Calculated properties

A sheet of ZrSSe (P3m1) (1 layer) was studied in HSE06@PBE (remark: doubtful), where its electron affinity equals 4.75 eV.

cubic CsKO(1 1 0) surface (F-43m) (7.0 Å thick film) was studied in PBE+D3(BJ), where its electron affinity equals 1.36 eV.

monoclinic ordered Sb2Se1.5Te1.5(0 1 0) surface (C2/m) (8.3 Å thick film) was studied in DFT (r2SCAN), where its electron affinity equals 4.02 eV.

A nanosheet of rhombohedral Na2ReI6 (R-3) (1-layer) was studied in DFT (PBE), where its electron affinity equals 4.99 eV.